Simulation summary

Mo3C2 in R-3c, interstitial Ne by r²SCAN (remark: with a doubt in its output) → binding energy of a single interstitial Ne atom -5.45 eV
ZnHfO3 in R-3c by HSE06 (on a learned potential's structures, which DFT didn't relax again where its forces were small, with any size correction from that potential's own relaxations, and in HSE06's lattice) (remark: here with no correction for the supercell's size) → HSE06 migration energy for three-dimensional vacancy-mediated O diffusion 1.03 eV